First-principles data

Task: estimate the DFT (r2SCAN) result for Ti5VAu2 (space group P-4m2).
Answer: EFG tensor eigenvalue Vzz for V 3.23 ×10²¹ V/m², EFG asymmetry (V) 0.04, magnitude of the V quadrupole coupling constant 4.06 MHz and highest NQR transition frequency for V 0.870 MHz